Computed values

At the RPBE level, the (10$\bar{1}$0) surface of Na-Li-Sc compound NaLi$_{6}$Sc (#166) (t$_{film}$ = 5.8 Å) shows an E$_{vac}$ − E$_{F}$ of 2.06 eV.
According to PBEsol, Mg$_{2}$Sc$_{2}$AlGaO$_{8}$ (#6) has a formation energy from the elements of -3.00 eV atom⁻¹.
According to PBE, a neutral Ge-site vacancy in GeSi$_{2}$O$_{6}$ (#5) (supercell size: 36 atoms, reference: pure elements) has a formation energy of 12.35 eV.
According to r2SCAN+D3(BJ), BiSbSeTe$_{2}$ (#10) has a unit cell dimension a of 7.369 angstrom, a cell parameter along the b axis of 4.246 angstrom, a unit-cell parameter c of 10.50 angstrom, a crystal density of 6.910 g/cc, an average nearest-neighbor distance of 3.001 angstrom and a conventional-cell β of 103.5 degrees.